Calculated properties

## trigonal Fe1 S14 Si2 Y6 in P3
DFT (r2SCAN) results
volume: 20.7 Å³ per atom

## rhombohedral Al2 C3 N6 in R-3c
hybrid DFT (HSE06) results
volume: 10.7 Å³ per atom